Simulation summary

| formula | space group | system | method | remark | result |
|---|---|---|---|---|---|
| KNaGeF6 | F-43m | - | HSE06@PBE | - | computed E_g^dir 8.034 eV |
| TaSiC2 | P3m1 | - | DFT (PBEsol) | - | DOS within ~0.2 eV of E_F 0.484 states/eV per atom; average Fermi velocity 3.347 10⁵ m/s |
| Ga2AlAs3 | P-4m2 | +4.5% biaxial strain in the (110) plane | r²SCAN0 | - | computed VBM–CBM gap 1.94 eV |
| Cd5Zn2SSe6 | R3m | +1.5% biaxial strain in the (10-10) plane | Stillinger-Weber (force field) | - | V/N 26.3 Å^3/atom |
| LiPbAlBi2 | Pmmm | +3.6% biaxial strain in the (001) plane, other dimensions held | DFT-LDA | - | nearest-neighbor distance averaged over all atoms 2.929 angstrom; shortest bond length from Pb to its first coordination sphere 3.004 angstrom; longest Pb–X distance (X = first-shell neighbor) 3.556 angstrom |
| GeSiN2O | Cc | at 2 GPa | DFT (PBE) | - | longest Si–X distance (X = first-shell neighbor) 1.743 angstrom; change in cell volume -2.179 % |
| BaCaTi2O6 | P4mm | +2% biaxial strain in the (001) plane, other dimensions held | MACE-MPA-0 (machine-learned potential) | - | strain energy 10.63 meV/atom; avg. in-plane stress (+ = tension) 6.240 GPa |
| Cd2HgS3 | I-4m2 | -1% biaxial strain in the (001) plane | HSE06@PBE | doubtful: the k-mesh, or the interpolation on it, may be too coarse | computed E_g^dir 1.386 eV |